First-principles data

TlLa(SeO3)2 (space group C2/c); r²SCAN; electron occupation of the 6s subshell per thallium atom 1.9; band center ε_6s − E_VBM of occupied Tl states -2.67 eV; electron occupation of the 6p subshell per thallium atom 0.5; band center ε_6p − E_VBM of occupied Tl states -2.30 eV; electron occupation of the 5d subshell per lanthanum atom 1.1; band center ε_5d − E_VBM of occupied La states -3.23 eV
BaSb2F12 (space group P-1); r2SCAN+rVV10; electron occupation of the 5p subshell per barium atom 6.0; band center ε_5p − E_VBM of occupied Ba states -8.36 eV; electron occupation of the 5s subshell per antimony atom 0.6; band center ε_5s − E_VBM of occupied Sb states -6.57 eV; electron occupation of the 5p subshell per antimony atom 0.8; band center ε_5p − E_VBM of occupied Sb states -3.49 eV
α-Cu2V2O7; r²SCAN; electron occupation of the 3d subshell per copper atom 9.1; band center ε_3d − E_VBM of occupied Cu states -1.89 eV; electron occupation of the 3d subshell per vanadium atom 2.9; band center ε_3d − E_VBM of occupied V states -3.86 eV; electron occupation of the 2p subshell per oxygen atom 4.9; band center ε_2p − E_VBM of occupied O states -3.15 eV
Mn2FeAs2 (space group Ibam); r²SCAN; electron occupation of the 3d subshell per manganese atom 5.4; occupied Mn 3d band center relative to the Fermi level -3.66 eV; electron occupation of the 3d subshell per iron atom 6.8; occupied Fe 3d band center relative to the Fermi level -3.00 eV; electron occupation of the 4s subshell per arsenic atom 1.7; occupied As 4s band center relative to the Fermi level -11.66 eV
KNa2CeI6 (space group R3); r2SCAN+U; electron occupation of the 3p subshell per potassium atom 6.0; band center ε_3p − E_VBM of occupied K states -13.09 eV; electron occupation of the 5d subshell per cerium atom 1.7; electron occupation of the 4f subshell per cerium atom 1.2; band center ε_4f − E_VBM of occupied Ce states -0.07 eV; electron occupation of the 5p subshell per iodine atom 5.5
Ni2RuZnC (space group P4/mmm); r²SCAN; electron occupation of the 3d subshell per nickel atom 8.8; occupied Ni 3d band center relative to the Fermi level -1.99 eV; electron occupation of the 4d subshell per ruthenium atom 7.3; occupied Ru 4d band center relative to the Fermi level -2.72 eV; electron occupation of the 3d subshell per zinc atom 10; occupied Zn 3d band center relative to the Fermi level -7.01 eV
NiAuF5 (space group C2/c); r2SCAN+U; electron occupation of the 3d subshell per nickel atom 8.1; band center ε_3d − E_VBM of occupied Ni states -2.03 eV; electron occupation of the 5d subshell per gold atom 8.7; band center ε_5d − E_VBM of occupied Au states -3.08 eV; electron occupation of the 2p subshell per fluorine atom 5.6; band center ε_2p − E_VBM of occupied F states -3.17 eV
KInSe2 (space group C2/c); r2SCAN+rVV10; electron occupation of the 3p subshell per potassium atom 6.0; band center ε_3p − E_VBM of occupied K states -13.16 eV; electron occupation of the 5s subshell per indium atom 1.0; band center ε_5s − E_VBM of occupied In states -5.56 eV; electron occupation of the 5p subshell per indium atom 1.6; electron occupation of the 4p subshell per selenium atom 4.8